Calculated properties

| Compound | Symmetry | System | Theory | Remark | Result |
|---|---|---|---|---|---|
| Mg3Y3IrZn2 | P-62m | (10-10) surface, 6.2 Å film | r²SCAN | - | ⟨d_NN⟩ 2.769 Å; geometric slab thickness excluding atomic radii 4.729 Å; smallest interatomic separation 2.701 Å |
| In4AgLa5 | P4/mmm, no. 123 | - | r2SCAN+SOC | doubtful: it includes the strain energy of another functional's geometry | formation enthalpy -0.57 eV/atom |